intermetallic Zr6SnBi2 in P-62m; r2SCAN; reflectance at 450 nm: 37 %; reflectance at 550 nm: 46 %; reflectance at 633 nm: 63 %; reflectance at 650 nm: 64 %
yttrium palladium platinum silicide (YPdPt2Si2) in P-3m1; r2SCAN; reflectance at 450 nm: 41 %; reflectance at 550 nm: 57 %; reflectance at 633 nm: 64 %; reflectance at 650 nm: 65 %
tungsten aluminum boride MAB phase; r2SCAN; reflectance at 450 nm: 45 %; reflectance at 550 nm: 40 %; reflectance at 633 nm: 38 %; reflectance at 650 nm: 38 %
MgIr2Zn3Ge2 in P3m1; r2SCAN; reflectance at 450 nm: 51 %; reflectance at 550 nm: 47 %; reflectance at 633 nm: 45 %; reflectance at 650 nm: 46 %
intermetallic Mg5Ag2Ga2 in C2/m; r2SCAN; reflectance at 450 nm: 76 %; reflectance at 550 nm: 73 %; reflectance at 633 nm: 68 %; reflectance at 650 nm: 68 %
SnSbTe2 in P4/mmm; r2SCAN+rVV10; reflectance at 450 nm: 75 %; reflectance at 550 nm: 78 %; reflectance at 633 nm: 79 %; reflectance at 650 nm: 79 %
intermetallic La2Ag4InSn3 in P-4m2; r2SCAN; reflectance at 450 nm: 49 %; reflectance at 550 nm: 51 %; reflectance at 633 nm: 53 %; reflectance at 650 nm: 54 %
NiPtCuIn in F-43m; r2SCAN; reflectance at 450 nm: 53 %; reflectance at 550 nm: 56 %; reflectance at 633 nm: 57 %; reflectance at 650 nm: 58 %
ZnGa5Bi in P4/mmm; r2SCAN; reflectance at 450 nm: 85 %; reflectance at 550 nm: 88 %; reflectance at 633 nm: 88 %; reflectance at 650 nm: 88 %
magnesium palladium antimonide (MgPd9Sb2) in P4/mmm; r2SCAN; reflectance at 450 nm: 65 %; reflectance at 550 nm: 64 %; reflectance at 633 nm: 63 %; reflectance at 650 nm: 63 %
Ca3CuZn8 in R3m; r2SCAN; reflectance at 450 nm: 71 %; reflectance at 550 nm: 70 %; reflectance at 633 nm: 69 %; reflectance at 650 nm: 70 %
cerium iridium germanide (CeIrGe) in Pnma; r2SCAN; reflectance at 450 nm: 47 %; reflectance at 550 nm: 53 %; reflectance at 633 nm: 53 %; reflectance at 650 nm: 53 %
L12 Pt3Ag; r2SCAN; reflectance at 450 nm: 69 %; reflectance at 550 nm: 70 %; reflectance at 633 nm: 75 %; reflectance at 650 nm: 75 %
intermetallic HoPdBi in F-43m; r2SCAN; reflectance at 450 nm: 47 %; reflectance at 550 nm: 48 %; reflectance at 633 nm: 46 %; reflectance at 650 nm: 46 %
Ca3In2Ga3 in Cmcm; r2SCAN; reflectance at 450 nm: 60 %; reflectance at 550 nm: 59 %; reflectance at 633 nm: 59 %; reflectance at 650 nm: 58 %
NdRh3Si2 in Imma; r2SCAN; reflectance at 450 nm: 45 %; reflectance at 550 nm: 55 %; reflectance at 633 nm: 55 %; reflectance at 650 nm: 54 %
intermetallic Mg5PtAu4 in P4/mmm; r2SCAN; reflectance at 450 nm: 82 %; reflectance at 550 nm: 84 %; reflectance at 633 nm: 85 %; reflectance at 650 nm: 85 %
ruthenium aluminum silicide (Ru5Al4Si) in P4/mmm; r2SCAN; reflectance at 450 nm: 36 %; reflectance at 550 nm: 24 %; reflectance at 633 nm: 34 %; reflectance at 650 nm: 44 %
intermetallic Ru5Rh3 in Pmm2; r2SCAN; reflectance at 450 nm: 72 %; reflectance at 550 nm: 72 %; reflectance at 633 nm: 72 %; reflectance at 650 nm: 72 %
intermetallic Ca2Pd2Au5In in P4/mbm; r2SCAN; reflectance at 450 nm: 51 %; reflectance at 550 nm: 59 %; reflectance at 633 nm: 69 %; reflectance at 650 nm: 70 %
intermetallic TaNi5Zn2 in I4/mmm; r2SCAN; reflectance at 450 nm: 60 %; reflectance at 550 nm: 67 %; reflectance at 633 nm: 63 %; reflectance at 650 nm: 61 %
lanthanum gold silicide (La2Au3Si3) in Pmmn; r2SCAN; reflectance at 450 nm: 45 %; reflectance at 550 nm: 49 %; reflectance at 633 nm: 49 %; reflectance at 650 nm: 49 %
intermetallic SmZnGa in P6_3/mmc; r2SCAN; reflectance at 450 nm: 36 %; reflectance at 550 nm: 42 %; reflectance at 633 nm: 48 %; reflectance at 650 nm: 50 %
Zr6CoPd in I4/mmm; r2SCAN; reflectance at 450 nm: 55 %; reflectance at 550 nm: 59 %; reflectance at 633 nm: 64 %; reflectance at 650 nm: 64 %
potassium copper magnesium selenide (K2Cu2MgSe4) in C2/m; r2SCAN; reflectance at 450 nm: 13 %; reflectance at 550 nm: 12 %; reflectance at 633 nm: 8 %; reflectance at 650 nm: 6 %
intermetallic NbMnNiIr in Pmmm; r2SCAN; reflectance at 450 nm: 63 %; reflectance at 550 nm: 62 %; reflectance at 633 nm: 62 %; reflectance at 650 nm: 62 %
intermetallic La2NiAu in Pmc2_1; r2SCAN; reflectance at 450 nm: 53 %; reflectance at 550 nm: 56 %; reflectance at 633 nm: 61 %; reflectance at 650 nm: 61 %
yttrium copper silicide (YCuSi) in I4_1md; r2SCAN; reflectance at 450 nm: 24 %; reflectance at 550 nm: 44 %; reflectance at 633 nm: 58 %; reflectance at 650 nm: 61 %
lanthanum scandium selenide (LaScSe2) in R3m; r2SCAN; reflectance at 450 nm: 14 %; reflectance at 550 nm: 17 %; reflectance at 633 nm: 36 %; reflectance at 650 nm: 40 %
Ti4InC2Se in P-6m2; r2SCAN; reflectance at 450 nm: 42 %; reflectance at 550 nm: 49 %; reflectance at 633 nm: 51 %; reflectance at 650 nm: 50 %
intermetallic MnCo8 in I4/mmm; r2SCAN; reflectance at 450 nm: 56 %; reflectance at 550 nm: 61 %; reflectance at 633 nm: 64 %; reflectance at 650 nm: 64 %
V2WMn3 in P4/mmm; r2SCAN; reflectance at 450 nm: 48 %; reflectance at 550 nm: 48 %; reflectance at 633 nm: 49 %; reflectance at 650 nm: 49 %